Computed values

Zr2CuGa3 (Cm), (010) face by r2SCAN → surface energy per unit area 1.74 J/m²